DFT results

compound & symmetry & system & method & remark & net magnetic moment μ [μB per atom] \\
\hline
CrCoIr2 & P4/mmm & - & DFT-PBEsol & - & 0.2 \\
tetragonal VCo$_4$Ga$_3$(100) surface & I4/mmm & 4.0 Å film & DFT-r2SCAN & doubtful & 0.5 \\
monoclinic ZrVTe$_4$ & P2/m & 2D sheet, 1 layer & TM & - & 0.2 \\
tetragonal U$_2$PtC$_2$(110) surface & I4/mmm & 9.8 Å film & DFT-PBEsol & - & 0.6 \\
hexagonal Sr$_2$CoCuP$_2$ & P$\bar{6}$m2 & - & HSE12s & doubtful: the run may have ended in a false, metastable or unconverged electronic or spin state & 0.3 \\
orthorhombic EuH$_2$(010) surface & Pnma & 5.4 Å film & DFT-r2SCAN & - & 2.3 \\
hexagonal LaMn$_6$Sn$_4$Ge$_2$(10$\bar{1}$1) surface & P6/mmm & 4.1 Å film & DFT-r2SCAN & - & 1.9 \\
cubic K$_2$VBr$_6$(111) surface & Fm$\bar{3}$m & 17.6 Å film & DFT-r2SCAN & - & 0.1 \\
orthorhombic MnCo$_2$(001) surface & Cmcm & 7.8 Å film & vdW-DF2 & - & 0.3 \\
monoclinic Ni$_3$Cu$_4$(001) surface & C2/m & 10.4 Å film & DFT-PBEsol & - & 0.1 \\
tetragonal MoCo$_8$(001) surface & I4/mmm & 3.5 Å film & DFT-r2SCAN & doubtful: the cell isn't fully relaxed & 1.7 \\
trigonal PdNi$_5$(11$\bar{2}$0) surface & P$\bar{3}$m1 & 7.6 Å film & r²SCAN+rVV10 & - & 0.7 \\
VRu4Si3 & P4/mmm & - & DFT-PBEsol & - & 0.1 \\
Nd2CN2O2 & P-3m1 & (11-20) surface, 3.8 Å film & DFT-PBEsol & - & 0.9 \\
tetragonal Rb$_2$OsCl$_4$Br$_2$(100) surface & I4/mmm & 10.7 Å film & DFT-PBEsol & - & 0.2 \\
tetragonal GdCuOSe(100) surface & P4/nmm & 7.8 Å film & HISS & - & 1.8 \\
CoNi2Cu2Al5 & P4mm & (110) surface, 8.2 Å film & optPBE-vdW & - & 0.0 \\
rhombohedral La$_3$Fe$_2$Sb$_3$O$_{14}$ & R$\bar{3}$m & - & BEEF-vdW & - & 0.4 \\
monoclinic NiWO$_4$(010) surface & P2$_1$/c & 9.3 Å film & DFT-PBEsol & - & 0.3 \\
monoclinic TiCr$_2$Te$_5$S & Cm & - & r²SCAN+rVV10 & - & 0.6 \\
TaVRuAl & F-43m & (110) surface, 4.4 Å film & v2-sregTM & - & 0.6 \\
tetragonal Fe$_6$CoPt & P4/mmm & - & DFT-r2SCAN & - & 2.4 \\
rhombohedral CaPuO$_4$(11$\bar{2}$0) surface & R$\bar{3}$m & 7.7 Å film & DFT-HSE06 & - & 0.3 \\
monoclinic HfZrVS$_6$ & Cm & 2D sheet, 1 layer & rVV10 & - & 0.1 \\
tetragonal CaMnSb$_2$(101) surface & P4/nmm & 7.9 Å film & DFT-PBEsol & not the ground state & 0.6 \\
rhombohedral Li$_2$RuBr$_6$ & R$\bar{3}$ & - & PBEsol+SOC & - & 0.2 \\
FeTi2Si2 & P4/mbm & (100) surface, 9.0 Å film & r²SCAN+rVV10 & doubtful & 0.3 \\
Mn3IrSi & P213 & - & DFT-PBEsol & - & 1.2 \\
Au$_3$Ag$_6$In$_2$ & - & film with its surfaces parallel to the (001) planes, about 10 Å thick (on the ordered crystal's own axes), with Co for the outermost Ag & DFT-r2SCAN & - & 0.3 \\
tetragonal Mn$_2$CoNi(100) surface & I$\bar{4}$m2 & 7.0 Å film & DFT-r2SCAN & - & 2.6 \\
tetragonal FePd$_2$Ni$_5$(100) surface & I4/mmm & 7.3 Å film & DFT-r2SCAN & - & 1.0 \\
MnPt2Ni9 & P-3m1 & (0001) surface, 18.6 Å film & DFT-r2SCAN & - & 1.0 \\